Computed values

BaSrPt2As2 [P-3m1], 3 + 3 superlattice by PET-OMAD-S (machine-learned potential) → volume 24.3 Å³/atom
ZrHfBaSrO6 [P4mm], (1+1) SL by MACE-MPA-0 (machine-learned potential) → volume 14.8 Å³/atom
ZnPbCdMgTe4 [Cm], (1+1) SL by PET-OMat-S (machine-learned potential) → volume 35.9 Å³/atom
AlInPSb [P3m1] by PBEsol → volume 27.2 Å³/atom
WMoHf2N4 [P-6m2], (2+2) SL by PET-MAD-S 1.6 (machine-learned potential) → volume 10.6 Å³/atom
Th2N2BrCl [P4mm], (1+1) SL by r2SCAN → volume 20.6 Å³/atom
HfTiNb2N4 [P2/m] by PBEsol → volume 10.4 Å³/atom
MgZnO2 [P-4m2] by MACE-MPA-0 (machine-learned potential) → volume 12.3 Å³/atom